Computed values

When phosphorus incorporated on the hafnium sublattice (PHf) in baddeleyite-type hafnia (net spin 0 μB at charge +1 and 1 μB at charge 0, in a metastable form at charge 0) is calculated with HSE06 (remark: one charge is never the lowest (negative U); from an extrapolated curve; such barriers missed their lab check, and real ones can be far lower), the classical thermal barrier for electron capture from the 1D configuration-coordinate model, starting charge state +1 is 0.07 eV and the Marcus-theory energy barrier to electron capture, initial charge +1 is 0.09 eV.
We ran HISS on a defect pair of carbon incorporated on the silicon sublattice and interstitial hydrogen (C_{Si}–Hᵢ) in beta-silicon nitride (net spin 1 μB at charge 0 and 0 μB at charge -1, in a metastable form at charge -1) (remark: one charge is never the lowest (negative U); it has rearranged away from the named sites; such barriers missed their lab check, and real ones can be far lower) and found that its ΔE_b for hole capture, q = -1 (classical, from potential energy curves along the configuration coordinate) is 1.56 eV and its Marcus activation energy for hole capture by the defect in charge state -1 is 2.03 eV.
When a defect pair of tin incorporated on the gallium sublattice and a nitrogen monovacancy (SnGa–VN) in gallium(III) nitride (net spin 1 μB at charge +1 and 0 μB at charge 0) is calculated with HSE06 (remark: such barriers missed their lab check, and real ones can be far lower), the classical thermal barrier for electron capture from the 1D configuration-coordinate model, starting charge state +1 is 0.00 eV, the Marcus-theory energy barrier to electron capture, initial charge +1 is 0.00 eV, the ΔE_b for hole capture, q = 0 (classical, from potential energy curves along the configuration coordinate) is 1.55 eV and the Marcus activation energy for hole capture by the defect in charge state 0 is 1.15 eV.
We ran HSE06 on fluorine incorporated on the carbon sublattice (FC) in 4H-silicon carbide (on the quasi-cubic site of C, net spin 1 μB at charge 0 and 0 μB at charge -1, in a metastable form at charge -1) (remark: such barriers missed their lab check, and real ones can be far lower) and found that its classical thermal barrier for electron capture from the 1D configuration-coordinate model, starting charge state 0 is 0.10 eV and its Marcus-theory energy barrier to electron capture, initial charge 0 is 0.10 eV.
We ran HSE06 on iridium incorporated on the gallium sublattice (IrGa) in IGZO (space group P2/m, No. 10) (with its cations ordered, net spin 0 μB at charge +2 and 1 μB at charge +1) (remark: from an extrapolated curve; such barriers missed their lab check, and real ones can be far lower) and found that its classical thermal barrier for electron capture from the 1D configuration-coordinate model, starting charge state +2 is 0.03 eV.